Calculated properties

a free-standing (-111) film of 6 cation layers cut from monoclinic (P21/c) ZrO2, bare, doped with 2 Ga for Zr and 1 O vacancy per 44 Å² cell, dopants in the middle layers | r2SCAN+rVV10 (remark: not checked against measurements) | average effective coordination number (ECN) of gallium atoms: 4.6 | average length of the bonds formed by gallium: 1.935 Å | average q_Bader(Ga): 1.94 e | d_min(Ga–Ga): 3.47 Å | separation of the closest Ga–V_O pair: 2.21 Å | mean per-bond change in bond vector at large distances from the dopants: 0.07 Å